Ru-Co-Ni-Al compound Ru4CoNiAl6 (space group Cmmm), (010) face, 6.2 Å film; DFT (PBEsol); average DOS within approximately ±0.2 eV of the Fermi level 0.754 states/eV per atom; maximum local spin moment 0.000 μ_B
MoSi2-type AlAu2; DFT (PBEsol); average DOS within approximately ±0.2 eV of the Fermi level 0.233 states/eV per atom; average Fermi velocity 11.65 10⁵ m/s
anti-CdI2-type Ti2O (space group P-3m1), (10-10) surface, 7.7 Å film; DFT (r2SCAN); average DOS within approximately ±0.2 eV of the Fermi level 1.454 states/eV per atom
HfTe2 (space group P-3m1); DFT (r2SCAN); average DOS within approximately ±0.2 eV of the Fermi level 0.226 states/eV per atom; average Fermi velocity 4.676 10⁵ m/s
Ga2CO(11-20) surface (space group P3m1), 9.9 Å film; DFT (PBEsol) (remark: doubtful); average DOS within approximately ±0.2 eV of the Fermi level 0.084 states/eV per atom
bismuth, (11-20)-oriented slab, about 9 Å thick, with Ge for the outermost Bi; PBE+SOC; average DOS within approximately ±0.2 eV of the Fermi level 0.430 states/eV per atom
Hf-Ni-Al compound Hf2Ni2Al (space group P4/mbm); DFT (LDA); average DOS within approximately ±0.2 eV of the Fermi level 0.668 states/eV per atom
NiTeSe (space group P3m1); DFT (r2SCAN); average DOS within approximately ±0.2 eV of the Fermi level 0.441 states/eV per atom; average Fermi velocity 5.604 10⁵ m/s
W-Mo compound WMo2 (space group Fmmm); DFT (PBEsol); average DOS within approximately ±0.2 eV of the Fermi level 0.573 states/eV per atom
tantalum diselenide (space group P63/mmc), 2D form, 4 layers; optB88-vdW; average DOS within approximately ±0.2 eV of the Fermi level 0.831 states/eV per atom
HfTi3N2 (space group Amm2), (010) surface, 13.9 Å film; DFT (r2SCAN); average DOS within approximately ±0.2 eV of the Fermi level 0.612 states/eV per atom
CoNiGeSi3(11-20) surface (space group R3m), 7.6 Å film; DFT (r2SCAN); average DOS within approximately ±0.2 eV of the Fermi level 0.406 states/eV per atom
titanium molybdenum nitride TiMoN2 (space group P-3m1); vdW-DF-cx (remark: doubtful); average DOS within approximately ±0.2 eV of the Fermi level 0.288 states/eV per atom
titanium zirconium nitride TiZr2N3 (space group P-3m1); AM05; average DOS within approximately ±0.2 eV of the Fermi level 0.351 states/eV per atom
FeCo2Pt (space group Pmmm), (110) surface, 8.4 Å film; DFT (PBEsol); average DOS within approximately ±0.2 eV of the Fermi level 0.966 states/eV per atom; spin polarization near EF -59.60 %; maximum local spin moment 2.813 μ_B
Cu-Zn compound Cu4Zn (space group I4/m), (110) face, 8.2 Å film; r²SCAN+D4; average DOS within approximately ±0.2 eV of the Fermi level 0.309 states/eV per atom
Ti2CN(110) surface (space group P4/mmm), 4.2 Å film; DFT (PBEsol); average DOS within approximately ±0.2 eV of the Fermi level 0.374 states/eV per atom
Zr2NbCN2(010) surface (space group Imm2), 6.8 Å film; optB88-vdW; average DOS within approximately ±0.2 eV of the Fermi level 0.303 states/eV per atom
Sr-Ag compound SrAg2, (110)-oriented slab, about 8 Å thick, with Li for the outermost Ag; DFT (PBE) (remark: doubtful); average DOS within approximately ±0.2 eV of the Fermi level 0.570 states/eV per atom
Pt-Ni-Zn compound PtNiZn2 (space group Pmmm), (110) face, 4.3 Å film; vdW-DF-cx (remark: doubtful); average DOS within approximately ±0.2 eV of the Fermi level 0.394 states/eV per atom
CuSn4 (space group Ccce); DFT (PBEsol); average DOS within approximately ±0.2 eV of the Fermi level 0.468 states/eV per atom
γ''-iron mononitride(110) surface, 10.5 Å film; DFT (r2SCAN); average DOS within approximately ±0.2 eV of the Fermi level 0.624 states/eV per atom
PdTeSe(010) surface (space group C2/m), 4.0 Å film; DFT (PBE); average DOS within approximately ±0.2 eV of the Fermi level 0.625 states/eV per atom
Co2Ni2Cu, (001) film, about 12 Å thick (on the ordered crystal's own axes); DFT (PBE); average DOS within approximately ±0.2 eV of the Fermi level 1.126 states/eV per atom; spin polarization near EF -73.97 %; maximum local spin moment 1.850 μ_B